Computed values

amorphous InGaZnO4 of low density (4.75 g/cm³), Zn atom (bonded to 4 O at 1.89 to 2.04 Å), defect-free, quenched sample 5
functional: r²SCAN with semicore states
remark: such values missed their lab check; a learned potential made the glass
⁶⁷Zn quadrupolar coupling constant C_Q: 20.7 MHz

amorphous In-Ga-Zn-O (In:Ga:Zn = 2:1:3), Zn atom (with a share of the trapped electrons; neighbours O at 1.94, 2.03 and 2.05 Å; nearest metal In at 2.80 Å; 1.71 Å from the defect) at an O vacancy (charge 0; the missing O was bonded to 1 In, 1 Ga and 2 Zn; nearest metals Zn at 1.7 Å, In at 1.7 Å, Ga at 2.0 Å, Zn at 2.4 Å and Zn at 3.5 Å)
functional: r²SCAN
remark: such values missed their lab check; a learned potential made the glass; it may ionize in a larger cell; includes a lasting rearrangement of the glass; the sign means little, as η is near 1
⁶⁷Zn quadrupolar coupling constant C_Q: 21.1 MHz
EFG tensor asymmetry: 0.90